DFT results

MACE-MPA-0 (machine-learned potential) gives Fe2Pd6Au(001) surface in Fmmm (slab thickness = 11.7 Å) a surface energy of 1.75 J/m². DFT-r2SCAN gives the (010) surface of Sc3Hf2NbN6 in C2/m (14.1 Å film) a surface energy of 3.05 J/m². r²SCAN+SOC gives BaInP(110) surface in P4/nmm (slab thickness = 9.6 Å) a surface energy of 0.31 J/m². DFT-PBEsol predicts that LaIrSn(10-10) surface in P-62m (slab thickness = 12.9 Å) has a surface energy of 1.24 J/m². DFT-r2SCAN predicts that Al2V2O7(001) surface in C2/c (slab thickness = 9.7 Å) has a surface energy of 1.25 J/m². DFT-PBEsol predicts that the (100) surface of MgZn2S2Se in Imm2 (11.7 Å film) has a surface energy of 0.47 J/m². SevenNet-0 (machine-learned potential) predicts that Sn6S2SeTe3(010) surface in C2/m (slab thickness = 12.9 Å) has a surface energy of 0.15 J/m². HSE12s gives RhPt2B(100) surface in Pmmn (slab thickness = 8.3 Å) (remark: doubtful: it includes the strain energy of another functional's geometry) a surface energy of 2.01 J/m². DFT-PBEsol gives Mn6Co5Ge(010) surface in Cmmm (slab thickness = 12.1 Å) a surface energy of 2.78 J/m². DFT-PBEsol gives TiVO4(010) surface in Imm2 (slab thickness = 5.6 Å) a surface energy of 0.65 J/m². DFT-HSE06 predicts that Pb3Sn2Se2Te3(11-20) surface in R3m (slab thickness = 4.4 Å) has a surface energy of 0.16 J/m². DFT-r2SCAN gives KInO2(11-20) surface in P6_3/mmc (slab thickness = 6.6 Å) a surface energy of 0.93 J/m².